{"compound": "B20 cobalt monosilicide", "system": "J ∥ [100] on (001), single crystal, Fuchs-Sondheimer-type diffuse surfaces with p = 0", "method": "r2SCAN + a Boltzmann size-effect model", "remark": "not checked against measurements; its bulk resistivity comes from a calculation that missed its lab check; leaves out conduction by topological surface states", "electrical resistivity as a 5 nm thin film at 295 K [uOhm cm]": 227, "electrical resistivity as a 10 nm thin film at 295 K [uOhm cm]": 162, "electrical resistivity as a 20 nm thin film at 295 K [uOhm cm]": 121}
{"compound": "Au2Be", "space_group": "I4/mmm", "system": "(101) top surface, current along [010], single crystal with fully diffuse surfaces", "method": "r2SCAN + a Boltzmann size-effect model", "remark": "not checked against measurements; its bulk resistivity comes from a calculation that missed its lab check", "electrical resistivity as a 5 nm thin film at 295 K [uOhm cm]": 17.4, "electrical resistivity as a 10 nm thin film at 295 K [uOhm cm]": 12.9, "electrical resistivity as a 20 nm thin film at 295 K [uOhm cm]": 10.5}
{"compound": "orthorhombic molybdenum monoboride", "system": "J ∥ [100] on (011), single crystal, Fuchs-Sondheimer-type diffuse surfaces with p = 0", "method": "r2SCAN + a Boltzmann size-effect model", "remark": "not checked against measurements; its bulk resistivity comes from a calculation that missed its lab check", "electrical resistivity as a 5 nm thin film at 295 K [uOhm cm]": 28.6, "electrical resistivity as a 10 nm thin film at 295 K [uOhm cm]": 22.4, "electrical resistivity as a 20 nm thin film at 295 K [uOhm cm]": 19.1}
{"compound": "θ-tantalum nitride", "system": "single-crystalline, (11-20) top surface, in-plane current with I ⟂ [0001], specularity parameter p = 0 at all surfaces", "method": "r2SCAN + a Boltzmann size-effect model", "remark": "not checked against measurements; its bulk resistivity comes from a calculation that missed its lab check", "electrical resistivity as a 5 nm thin film at 295 K [uOhm cm]": 190, "electrical resistivity as a 10 nm thin film at 295 K [uOhm cm]": 120, "electrical resistivity as a 20 nm thin film at 295 K [uOhm cm]": 79.8}